According to r²SCAN+rVV10, the (001) facet of Bi3Mn2SbSeS7 [P2_1/m] has a surface formation energy of 0.5 J/m^2. According to HSE06, RbMoSbO6 [Ima2] has a calculated bandgap energy of 3.9 eV.